We ran r2SCAN+rVV10 on the band of the antisymmetric Si-N stretch of NH bonded to two Si (one mode per cell) at the reacting site after the step N-H* + SiMe3(NMe2) → N-SiMe3* + HNMe2 on β-Si₃N₄(101̄0) (NH₂: 4.5 nm⁻², NH: 4.5 nm⁻²) (1.3 nm² surface cell) (remark: such values missed their lab check in r2SCAN+rVV10; the product may have lower forms) and found that its ω_harm is 953 cm-1 and its harmonic band position after H → D exchange is 835 cm-1.